Calculated properties

Formula	Symmetry	System	Theory	Distance from the K atom to its nearest neighbour, Se (charge 0) [Å]	Displacement of the K atom from the lattice site (charge 0) [Å]	Distance from the K atom to its nearest neighbour, Se (charge -2) [Å]	Displacement of the K atom from the lattice site (charge -2) [Å]
As2Se3	C2/m	K on As's site, on the 4i site with 3 Se neighbours at a mean 2.47 Å	HSE06	3.07	0.59	3.10	0.78